First-principles data

compound & symmetry & case & functional & remark & N(E) within ~0.4 eV of E$_F$ [states/eV per atom] \\
\hline
trigonal CMo$_2$N$_2$Nb & No. 156 & $\mathrm{P_{C}}$ center, 1 in 4 & r2SCAN meta-GGA & - & 0.335 \\
rhombohedral AlRu & No. 166 & - & AM05 & - & 0.724 \\
rhombohedral CSi$_3$ & No. 166 & $\mathrm{P_{C}}$ center, 1 in 8 & vdW-DF-cx & - & 0.166 \\
cubic ordered Al$_{0.25}$Ga$_{0.75}$As & No. 221 & $\mathrm{Hg_{Al}}$ center, 1 in 4 & DFT (PBEsol) & - & 0.501 \\
trigonal MoNbS$_8$W$_2$ & No. 156 & $\mathrm{Bi_{W}}$ center (site 1 of 2), 1 in 6 & PBE+D3(BJ) & doubtful & 0.267 \\
tetragonal O$_6$Sr$_2$TaTi & No. 87 & - & DFT (PBEsol) & - & 0.210 \\
SnC & Pnnm & - & DFT (PBEsol) & - & 0.109 \\
tetragonal AsSiTa & No. 129 & neutral $\mathrm{V_{Si}}$ center, 24-atom cell & DFT (PBEsol) & - & 0.324 \\
trigonal Ge$_3$SiSn$_2$ & No. 156 & neutral $\mathrm{Ge_{i}}$ center, 24-atom cell & DFT-LDA & - & 0.210 \\
trigonal Al$_3$CuNi & No. 156 & $\mathrm{Ag_{Ni}}$ center, 1 in 6 & DFT (PBE) & - & 0.222 \\
HfS$_2$Se$_2$Ti & - & two-dimensional crystal & DFT (PBEsol) & doubtful & 0.159 \\
petříčekite (CuSe$_2$) & - & - & DFT (PBE) & - & 0.457 \\